Calculated properties

Within r2SCAN, RuPtRh$_{4}$Co$_{2}$Al$_{8}$ in P2/m, No. 10 is found to have a mean distance from Ru to its 8 nearest neighbours of 2.556 Å and a mean distance from Pt to its 8 nearest neighbours of 2.610 Å. Fe$_{3}$Ru$_{5}$Co$_{2}$Ni$_{4}$ in Amm2, No. 38 was studied in r2SCAN, where its mean distance from Ru to its 8 nearest neighbours equals 2.572 Å.